DFT results

Al substituting for Sn (5-fold site) in Sr2MgIr4Sn3 in P-4m2 (16.7% Al) was studied in DFT (PBEsol), where its electronic density of states near the Fermi level (within about 0.4 eV) equals 0.403 states/eV per atom.
Within PET-MAD-S 1.6 (machine-learned potential), neutral V_C (site 2 of 3) in Zr₆C₅O in C2/m, monoclinic (relative to the pure elements, supercell of 36 atoms) is found to have a defect formation enthalpy ΔHf of 1.98 eV.
Within r2SCAN meta-GGA, Na_Mo in wolframite-type MgMoO₄ (1 out of 4) is found to have a net spin magnetisation per cell of 5 μB and a maximum atom-resolved spin moment of 0.840 μB.
Mo₄MgAl₁₉ in C2, monoclinic (dopants far apart) was studied in r2SCAN meta-GGA, where its electronic density of states near the Fermi level (within about 0.4 eV) equals 0.211 states/eV per atom and its pair interaction energy E_int (negative values indicate attraction) equals 0.096 eV.
ordered Cd₀.₂Hg₀.₄Zn₀.₄Se(112̄0) in R3m, rhombohedral (slab thickness = 4.2 Å) was studied in r2SCAN meta-GGA, where its electron affinity equals 3.87 eV.
Within HSE06 hybrid DFT, HfCu₈In₃ in P1, triclinic is found to have an electronic density of states near the Fermi level (within about 0.4 eV) of 0.206 states/eV per atom.
Within WC, Al_Hg in β-HgB₄O₇ (1 out of 4) (remark: doubtful: it includes the strain energy of another functional's geometry) is found to have a substitutional energy of -2.30 eV.
Within r2SCAN meta-GGA, the (110) surface of Sn2OFBr in Cmme (10.3 Å film) is found to have an E_surf of 0.15 J/m2.
Within r2SCAN meta-GGA, Ge_Al (site 2 of 5) in CoAl₇ in P2/m, monoclinic (with 3.57% germanium) is found to have an electronic density of states near the Fermi level (within about 0.4 eV) of 0.418 states/eV per atom.
Cu_Si (6-fold site) in Zr₂Ni₁₂Si₇ in P3̄, trigonal (1 out of 14) was studied in r2SCAN meta-GGA (remark: doubtful: the average over energy may be far from the value at the Fermi level itself, and can even change the other way), where its electronic density of states near the Fermi level (within about 0.4 eV) equals 0.526 states/eV per atom.
Sc₅Ag₄Al(1 1 0) in P4/mmm, tetragonal (slab thickness = 9.6 Å) was studied in HSE06 hybrid DFT (remark: doubtful: it includes the strain energy of another functional's geometry), where its E_surf equals 1.28 J/m2.
Neutral V_Hf (site 2 of 2) in ordered Hf₀.₇₅Zr₀.₂₅O₂ in C2/m, monoclinic (36-site supercell) was studied in r2SCAN meta-GGA, where its net spin magnetisation per cell equals 4 μB and its maximum atom-resolved spin moment equals 0.828 μB.
Within mTASK, a 2D sheet of In₂S₃ in Cm, monoclinic (thickness of 3 layers) (remark: doubtful) is found to have an electron affinity of 4.43 eV.
Within WC, Pd3Zn2Al2 in R-3m is found to have an electronic density of states near the Fermi level (within about 0.2 eV) of 0.261 states/eV per atom.
PtCu₈ in I4/mmm, tetragonal was studied in DFT (PBEsol), where its atomic volume equals 11.8 Å³ per atom.
Within DFT-LDA, CoPt₂(0 0 1) in Cmcm, orthorhombic (slab thickness = 5.7 Å) is found to have a net magnetization of 0.84 μB/atom.
Within optB88-vdW, a 2D sheet of HfSbSe₄ in C2/m, monoclinic (thickness of 4 layers) is found to have an energy of cleavage of 0.38 J/m2.
Neutral V_Si (site 2 of 7) in Sn₄GeSi₇ in Cm, monoclinic (36-site supercell) was studied in DFT (PBEsol) (remark: doubtful: it relaxed to a cell whose proportions differ from the given one's by over 8%), where its electronic density of states near the Fermi level (within about 0.4 eV) equals 0.189 states/eV per atom.
Within DFT (PBEsol), neutral Al_Ni in Co₂NiAgAl₄ in Cmmm, orthorhombic (relative to the pure elements, supercell of 32 atoms) is found to have a defect formation enthalpy ΔHf of 1.88 eV.
TaNb₂Ag₆ in R3̄m, rhombohedral was studied in HSE06 hybrid DFT, where its calculated band gap equals 0.00 eV.
Mg_In in ordered InP₀.₂₅As₀.₂₅Sb₀.₅ in I4̄2m, tetragonal (1 out of 16) was studied in DFT (PBEsol) (remark: doubtful), where its substitutional energy equals -0.13 eV.
AgBO₂ in C2/c, monoclinic was studied in HSE06 hybrid DFT, where its atomic volume equals 12.6 Å³ per atom.
SrB₂C₂(1 0 1) in I4/mcm, tetragonal (slab thickness = 8.9 Å) was studied in HSE06 hybrid DFT, where its ionization potential (IP) equals 3.96 eV.
Within r2SCAN meta-GGA, HfTiPt2Se6Te2 in P1 (remark: doubtful: it includes the strain energy of another functional's geometry) is found to have a ΔE_mix vs. Cm TiPtSe₃Te and Cm HfPtSe₃Te of 3.275 meV atom⁻¹.